Calculated properties

hexagonal SnNi2Sb in P-6m2, hexagonal was studied in LAK, where its density of states within about 0.2 eV of the Fermi level equals 0.508 states/eV per atom and its mean Fermi velocity equals 6.436 10⁵ m/s.

cubic Fe2AlSi in Fm-3m, cubic was studied in OFR2, where its density of states within about 0.2 eV of the Fermi level equals 0.821 states/eV per atom and its mean Fermi velocity equals 3.252 10⁵ m/s.

tetragonal Ag3CoSc4 in P4/mmm, tetragonal was studied in EV93, where its density of states within about 0.2 eV of the Fermi level equals 0.812 states/eV per atom, its spin polarisation near the Fermi level equals 2.46 % and its largest spin moment on one atom equals 0.990 μB.

CdOsF6 in R-3 was studied in r²SCAN (remark: doubtful: the average over energy may be far from the value at the Fermi level itself, and can even change the other way), where its density of states within about 0.2 eV of the Fermi level equals 0.613 states/eV per atom.

Within r²SCAN, orthorhombic Pb4La3 in Immm, orthorhombic is found to have a density of states within about 0.2 eV of the Fermi level of 0.631 states/eV per atom.

tetragonal FePd2Ni in P4/mmm, tetragonal (under biaxial strain of -1% in the (001) plane) was studied in HSE, where its density of states within about 0.2 eV of the Fermi level equals 0.443 states/eV per atom, its spin polarisation near the Fermi level equals -51.03 % and its largest spin moment on one atom equals 3.697 μB.

orthorhombic InAu3 in Pmmn, orthorhombic was studied in TPSS, where its density of states within about 0.2 eV of the Fermi level equals 0.307 states/eV per atom.

AlW8 in I4/mmm was studied in SG4, where its density of states within about 0.2 eV of the Fermi level equals 0.546 states/eV per atom.

tetragonal Ni2GdP2 in I4/mmm, tetragonal (ε_[100] = -1.6%, uniaxial) was studied in EV93, where its density of states within about 0.2 eV of the Fermi level equals 0.324 states/eV per atom, its spin polarisation near the Fermi level equals 0.36 % and its largest spin moment on one atom equals 6.743 μB.

YZnSn in P63/mmc (+0.5% biaxial strain in the (0001) plane) was studied in r2SCAN+D3(BJ), where its density of states within about 0.2 eV of the Fermi level equals 0.424 states/eV per atom, its energy relative to the unstrained cell equals 0.495 meV/atom and its mean in-plane stress, positive in tension equals 0.670 GPa.

Ni3CoInBi in P-6m2 was studied in HISS+SOC, where its density of states within about 0.2 eV of the Fermi level equals 0.481 states/eV per atom.

tetragonal Ag2Y3La in P4/mmm, tetragonal was studied in r²SCAN, where its density of states within about 0.2 eV of the Fermi level equals 1.043 states/eV per atom.